Calculated properties

Q: What does GGA-PBE give for HfTaGaC (P6₃mc)?
A: The volume is 15.3 Å³/atom.

Q: What does GGA-PBEsol give for TcNi₆Ga (P4/mmm)?
A: The net magnetic moment is 0.00 μB/atom.

Q: What does r²SCAN give for Li₃TaO₄ (P2/c) (no spin)?
A: The shear modulus is 62 GPa and the Young's modulus is 154 GPa.

Task: estimate the r2SCAN+rVV10 result for Na₂CoS₂ (Ibam).
Answer: volume 19.9 Å³/atom

Task: estimate the r²SCAN result for Ca₂MgNi₇B₂ (R3m).
Answer: density 5.96 g/cm³, energy above competing phases 239 meV/atom, cohesive energy 4.31 eV/atom and states at Fermi level 0.58 per eV per atom

Q: What does r2SCAN+U, with Eu²⁺ and U = 5 eV give for EuZrS3 (Pnma)?
A: The position of the lowest empty 4f level by r2SCAN+U is 10.5 eV and the position of the highest filled 4f level by r2SCAN+U is 0.4 eV.

Q: What does RPBE against the same mixture give for CuNiO₂ (P3₁21) (compare: mixture)?
A: The energy in RPBE above the mixture of its competing phases is 51 meV per atom.

Task: estimate the r²SCAN result for Na2CdSe2 (Pbcn).
Answer: net magnetic moment 0.00 μB/atom

Q: What does r2SCAN+U give for NiAl2GeO6 (R3)?
A: The bulk modulus is 238 GPa.

Task: estimate the GGA-PBE result for CsLi₅S₃ (C2/m).
Answer: net magnetic moment 0.00 μB/atom

Task: estimate the r²SCAN result for SmIn₆Ga (P4/mmm) (remark: 4f moments left out).
Answer: net magnetic moment 0.00 μB/atom

Task: estimate the r2SCAN+D4 result for LuAgSe₂ (I4₁md).
Answer: volume 23.4 Å³/atom